According to DFT-PBEsol, rutile TiO2 ((110) film at -1% biaxial strain, space group Imma) (remark: not checked against measurements) has a strain energy referenced to the fully relaxed, stress-free cell of 11.0 meV per formula unit and an average in-plane stress (tensile positive) of -5.9 GPa.